Calculations on hydroxylated monoclinic HfO2(001) with 7.6 μ-OH per nm², after adsorbing 0.9 HF/nm² (A = 1.05 nm² per surface cell) with r²SCAN+rVV10 yield a pre-modification mean Bader charge of surface O that becomes bonded to 1 added H of -1.28 e, a mean Bader charge of surface O bonded to 1 added H, after modification of -1.30 e, a dbb(O–Hf), mean over intact back bonds, before modification, surface O bonded to 1 added H of 1.985 angstrom and an avg. O-Hf back bond length, modified surface, intact bonds, surface O with 1 added H of 2.224 angstrom.

Calculations on initially clean Ge(100)-p(2×2) with buckled dimers after adsorption of 3.1 HBr molecules per nm² (A = 1.28 nm² per surface cell) with r²SCAN+rVV10 yield a pre-modification mean Bader charge of surface Ge that becomes bonded to 1 added Br of 0.10 e, a mean Bader charge of surface Ge bonded to 1 added Br, after modification of 0.38 e, an average backbond length to Ge before the modification for surface Ge bound to 1 of the added Br (intact backbonds only) of 2.529 angstrom and an average length of the unbroken Ge–Ge back bonds after surface modification, for surface Ge atoms with 1 added Br attached of 2.469 angstrom.

With r²SCAN+rVV10, we obtain for Cl-substituted hydroxylated β-Ga2O3(010) (5.8 OH/nm² replaced, out of 5.8 terminal and 5.8 bridging OH/nm²) (A = 1.37 nm² per surface cell) a pre-modification mean Bader charge of surface Ga that becomes bonded to 1 added Cl of 1.97 e, a mean Bader charge of surface Ga bonded to 1 added Cl, after modification of 1.91 e, a dbb(Ga–O), mean over intact back bonds, before modification, surface Ga bonded to 1 added Cl of 1.898 angstrom and an avg. Ga-O back bond length, modified surface, intact bonds, surface Ga with 1 added Cl of 1.886 angstrom.

Calculations on initially bare α-quartz SiO2(0001), closed by siloxane bridges, after replacing 1.4 O per nm² by 2 Cl each (1.44 nm² cell) with r²SCAN+rVV10 (remark: a rebuilt layer, which a real surface needn't reach) yield a pre-modification mean Bader charge of surface Si that becomes bonded to 1 added Cl of 3.35 e, a mean Bader charge of surface Si bonded to 1 added Cl, after modification of 3.31 e, a dbb(Si–O), mean over intact back bonds, before modification, surface Si bonded to 1 added Cl of 1.609 angstrom and an avg. Si-O back bond length, modified surface, intact bonds, surface Si with 1 added Cl of 1.603 angstrom.